Calculated properties

r²SCAN shifted to the HSE06 gap run on Dy₃NSe₃ [Pnma] finished: static index of refraction (electronic only) = 2.65, electronic dielectric constant = 7.00, real part of the complex refractive index at 589 nm = 2.89, birefringence Δn at long wavelengths = 0.025, birefringence at 589 nm = 0.051, direct absorption onset at α = 1 μm⁻¹ = 2.32 eV
r2SCAN run on MnNbGe [P6̄2m] finished: plasma energy ħω_p = 2.30 eV, root-mean-square Fermi velocity = 2.31 ×10⁵ m/s, figure of merit ρ0λ = 24.1 ×10⁻¹⁶ Ω m², smallest principal plasma frequency = 2.16 eV, Drude plasma energy (maximum over directions) = 2.37 eV, ρλ product along the best axis = 23.9 ×10⁻¹⁶ Ω m²
r2SCAN run on AlAuSc₂ [Amm2] finished: free-carrier plasma energy without interband screening = 3.55 eV, lowest principal unscreened plasma frequency = 2.58 eV, lowest plasmon energy ħω_pl = 13.15 eV, LSPR quality factor −ε′/ε″ (λ = 633 nm) = 0.20, solar absorptance of an opaque sample = 42 %, fraction of daylight transmitted by a 10-nm-thick film = 35 %
r2SCAN run on Al₆Pd₄Ca [P6̄m2] finished: mean atoms-in-molecules (AIM) basin volume for Ca = 13.9 Å³, mean atoms-in-molecules (AIM) basin volume for Pd = 29.1 Å³, mean atoms-in-molecules (AIM) basin volume for Al = 9.0 Å³
r2SCAN run on AlTi₃C₂ MAX phase finished: interband part of Im ε(ω) at a photon energy of 3 eV = 17, interband part of Im ε(ω) at a photon energy of 5 eV = 11
r²SCAN+SOC run on C₃H₁₁Br₃InNSi [P2₁/c] finished: valence-band spin splitting = 0.00 meV, valence-band spin-splitting coefficient α = 0.00 eV Å, CB spin splitting = 0.00 meV, coefficient α of the linear-in-k spin splitting in the conduction band = 0.00 eV Å
r²SCAN+rVV10 run on RbMnAs [P4/nmm] finished: computed minimum vertical gap between the valence and conduction bands = 1.22 eV
r2SCAN run on Ga₄ZnPd₃Ba₂ [P4̄m2] finished: interband part of Im ε(ω) at a photon energy of 3 eV = 6.1, interband part of Im ε(ω) at a photon energy of 5 eV = 5.0